Computed values

Formula	Symmetry	Theory	Resistivity–mean free path product along the worst axis [×10⁻¹⁶ Ω m²]
rhombohedral Ti2Cr3Si	R-3m, #166	r²SCAN	10.4
hexagonal Ti5Si3B	P63/mcm, #193	r²SCAN	21.3
hexagonal Y2AsTe	P63/mmc, #194	r²SCAN+rVV10	153
rhombohedral Y2CoNi3	R-3m, #166	r²SCAN	24.7